First-principles data

With r2SCAN on HSE06 geometries, we obtain for the silicon–hydrogen complex (Si<sub>Hf</sub>–H<sub>i</sub>) in hafnium oxide (Pca2<sub>1</sub>) (charge 0, spin 1/2, about C1 symmetry, nucleus: O with 3 Hf at 2.06 to 2.13 Å, 2.78 Å from the atom with the most spin) (remark: this charge is never the stable one; the electron may be partly the host's own) a nuclear quadrupole coupling constant of ¹⁷O of 1.50 MHz and a Voronoi spin population of the atom of 0.033 electrons.